Calculated properties

TiMoS2Se2 (P3m1)
functional: PBE+D3(BJ)
density of states within about 0.4 eV of the Fermi level: 0.272 states/eV per atom

β-MoGe2 (I4/mmm), (001) surface, 12.3 Å film
functional: PBE+rVV10L
remark: doubtful: it includes the strain energy of another functional's geometry
surface energy: 1.70 J/m²

TaTiSi2, (100) film, about 10 Å thick (on the ordered crystal's own axes), with W for the outermost Ti
functional: DFT-PBE
theoretical band gap: 0.00 eV

Zn5S2Se2Te (Imm2)
functional: DFT-PBEsol
remark: without LO-TO splitting
top optical phonon: 302 cm⁻¹

PtNiSi (P3m1), (11-20) face, thickness t = 5.8 Å
functional: DFT-PBE
density of states within about 0.2 eV of the Fermi level: 0.658 states/eV per atom

TaSnSe4 (P2/m)
functional: rev-vdW-DF2
density of states within about 0.2 eV of the Fermi level: 0.444 states/eV per atom

NbW (Cmmm), (010) face, thickness t = 11.4 Å
functional: BLYP
work function: 3.75 eV

TiHfSe4 (P-3m1), Bi substituting for Hf, 1 in 4
functional: r²SCAN+rVV10
remark: doubtful: it includes the strain energy of another functional's geometry
substitution energy: 4.85 eV

SnGeCSiO8 (Imm2)
functional: MACE-MPA-0 (machine-learned potential)
energy of formation: -1.70 eV per atom

rock salt HfC, (110) face, thickness t = 6.5 Å
functional: DFT-PBE
remark: doubtful: it includes the strain energy of another functional's geometry
surface energy: 3.73 J/m²
lab value: HfC (phase not stated): mean surface energy 2.13 J/m² (1723 K, multiphase equilibrium)

rutile GeO2, neutral O-site vacancy, biaxial ε∥ = -2% on (001), 24 atoms/cell
functional: HSE06@PBE
theoretical widest gap near the Fermi level: 3.368 eV
theoretical gap between filled and empty levels: 3.368 eV
lab value: undoped GeO2 (rutile, P42/mnm): optical gap 5.35 eV (direct-allowed transition)

D019 MoCo3 (P63/mmc), (0001) face, thickness t = 8.2 Å
functional: EAM (force field)
surface energy: 1.77 J/m²

ordered In0.5Ga0.5S (R3m), ultrathin sheet, 2-layer stack
functional: PBE+D3(BJ)
mean distance to the nearest neighbour: 2.443 Å
height between the outermost atoms: 12.85 Å
mean spacing of the layers: 7.912 Å

WMoS2Se2 (P-6m2), neutral Se-on-S antisite, 24-atom cell, from the pure elements
functional: PBE+D3(BJ)
defect formation energy: 0.56 eV

rock-salt InN (Fm-3m), neutral In-on-N antisite, 32-atom cell
functional: DFT-PBEsol
mean outward shift of the defect site's first shell of neighbours: 0.220 Å
largest shift of a host atom: 0.220 Å

HfTi2N3 (Immm), C substituting for N (site 1 of 2), 16.7% C
functional: DFT-PBE
density of states within about 0.4 eV of the Fermi level: 0.373 states/eV per atom

heazlewoodite (Ni3S2), (0001) face, thickness t = 4.8 Å
functional: DFT (r2SCAN)
density of states within about 0.2 eV of the Fermi level: 1.167 states/eV per atom

Pb2SSe (P3m1), (11-20) surface, 8.4 Å film
functional: hybrid DFT (HSE06)
ionization potential: 4.76 eV

ordered AlP0.5As0.5 (R3m), (11-20) face, thickness t = 13.8 Å
functional: DFT-PBEsol
mean distance to the nearest neighbour: 2.377 Å
distance between the film's outermost nuclei: 12.48 Å
shortest distance between two atoms: 2.323 Å

KMo3S3 (P63/m), (0001) surface, 4.4 Å film
functional: DFT (LDA)
surface energy: 1.23 J/m²

SnSi4C3Ge2 (Cm)
functional: DFT (r2SCAN)
remark: doubtful: it includes the strain energy of another functional's geometry
energy of formation: 0.24 eV per atom

rock salt HfN, (001) face, thickness t = 20.4 Å
functional: DFT-PBE
mean distance to the nearest neighbour: 2.232 Å
distance between the film's outermost nuclei: 18.31 Å
shortest distance between two atoms: 2.123 Å

MgO, (110) face, thickness t = 6.0 Å
functional: DFT-PBE
ionization potential: 4.74 eV
lab value: MgO (Fm-3m): ionisation energy 6.7 eV (MIES)

merenskyite (PdTe2)
functional: DFT-PBEsol
remark: doubtful
mean Fermi velocity: 6.316 10⁵ m/s

WC-type NbN, (11-20) face, thickness t = 10.2 Å
functional: optB88-vdW
density of states within about 0.2 eV of the Fermi level: 0.454 states/eV per atom

MnBi (P63/mmc), (10-10) face, thickness t = 14.9 Å
functional: DFT-PBE
mean distance to the nearest neighbour: 2.825 Å
distance between the film's outermost nuclei: 13.64 Å
shortest distance between two atoms: 2.748 Å

ordered Sn0.25Ge0.5625Si0.1875 (P3m1)
functional: MACE-MPA-0 (machine-learned potential)
energy of formation: 0.07 eV per atom

ordered Mg0.75Zn0.25O (C2/m), (010) face, thickness t = 7.5 Å
functional: HSE06@PBE
theoretical smallest direct gap: 3.035 eV

ZnSnO3 (C2/m), (001) face, thickness t = 18.0 Å
functional: DFT-PBE
surface energy: 0.57 J/m²

AuBe (P213), neutral Be-site vacancy, 32-atom host supercell, Be-rich regime
functional: DFT-PBEsol
defect formation energy: 0.94 eV

GaP, neutral P-site vacancy, supercell size: 32 atoms
functional: DFT (LDA)
remark: doubtful
net spin moment of the cell: 0.283 μB
largest spin moment on one atom: 0.021 μB

ordered Ga0.5Al0.5P (Cm)
functional: DFT-PBEsol
lattice constant a: 12.79 Å
lattice constant b: 3.858 Å
lattice constant c: 6.679 Å
β of the conventional cell: 100.1 °